First-principles data

crystal & case & functional & remark & ionization potential [eV] \\
\hline
MnMoO6Te & oxygen-site chlorine (3-fold site) in a sheet, substitution level 1/24 & optPBE-vdW & not the ground state; doubtful & 5.30 \\